{"formula": "Mg3IrZn2", "sg": "P2/m", "xc": "r2SCAN meta-GGA", "total DOS at the Fermi energy calculated with SOC [per eV per atom]": 0.29, "atomisation energy per atom including spin-orbit effects [eV per atom]": 2.63}
{"formula": "BaRhAuBi2", "sg": "P21/m", "xc": "r²SCAN+rVV10", "total DOS at the Fermi energy calculated with SOC [per eV per atom]": 0.45}
{"formula": "monoclinic PtTe2Br", "sg": "C2/m, monoclinic", "xc": "r²SCAN+rVV10", "total DOS at the Fermi energy calculated with SOC [per eV per atom]": 0.41}
{"formula": "monoclinic Ti2HfSe4", "sg": "C2/m, monoclinic", "xc": "r2SCAN meta-GGA", "total DOS at the Fermi energy calculated with SOC [per eV per atom]": 0.35}
{"formula": "orthorhombic Cu4TeSe5", "sg": "Pmmn, orthorhombic", "xc": "r2SCAN meta-GGA", "total DOS at the Fermi energy calculated with SOC [per eV per atom]": 0.63}
{"formula": "orthorhombic Al9Ir3Sr2", "sg": "Cmcm, orthorhombic", "xc": "r2SCAN meta-GGA", "total DOS at the Fermi energy calculated with SOC [per eV per atom]": 0.28}
{"formula": "orthorhombic Co6MnHf2", "sg": "Fmmm, orthorhombic", "xc": "r2SCAN meta-GGA", "total DOS at the Fermi energy calculated with SOC [per eV per atom]": 0.65, "atomisation energy per atom including spin-orbit effects [eV per atom]": 5.01}
{"formula": "tetragonal CuPtPdFe", "sg": "I-4m2, tetragonal", "xc": "r2SCAN meta-GGA", "total DOS at the Fermi energy calculated with SOC [per eV per atom]": 0.40}
{"formula": "monoclinic Tl4Ac3Li2", "sg": "C2/m, monoclinic", "xc": "r2SCAN meta-GGA", "total DOS at the Fermi energy calculated with SOC [per eV per atom]": 0.47}
{"formula": "orthorhombic AlIr4Ti3", "sg": "Pmma, orthorhombic", "xc": "r2SCAN meta-GGA", "total DOS at the Fermi energy calculated with SOC [per eV per atom]": 0.73, "atomisation energy per atom including spin-orbit effects [eV per atom]": 6.32}
{"formula": "Y2HfN3", "sg": "Immm", "xc": "r2SCAN meta-GGA", "total DOS at the Fermi energy calculated with SOC [per eV per atom]": 0.18, "atomisation energy per atom including spin-orbit effects [eV per atom]": 6.71}
{"formula": "monoclinic Sn2RhMg2", "sg": "C2/m, monoclinic", "xc": "r2SCAN meta-GGA", "total DOS at the Fermi energy calculated with SOC [per eV per atom]": 0.37}
{"formula": "NiIr3", "sg": "Pmmm", "xc": "r2SCAN meta-GGA", "total DOS at the Fermi energy calculated with SOC [per eV per atom]": 0.98, "atomisation energy per atom including spin-orbit effects [eV per atom]": 5.93}
{"formula": "tetragonal Al4Ir3Fe", "sg": "I4/mmm, tetragonal", "xc": "r2SCAN meta-GGA", "total DOS at the Fermi energy calculated with SOC [per eV per atom]": 0.16, "atomisation energy per atom including spin-orbit effects [eV per atom]": 5.61}
{"formula": "tetragonal Pt5CrAs", "sg": "P4/mmm, tetragonal", "xc": "r2SCAN meta-GGA", "total DOS at the Fermi energy calculated with SOC [per eV per atom]": 0.77}
{"formula": "orthorhombic Pt3Sm2Ge5", "sg": "Ibam, orthorhombic", "xc": "r2SCAN meta-GGA", "total DOS at the Fermi energy calculated with SOC [per eV per atom]": 0.23}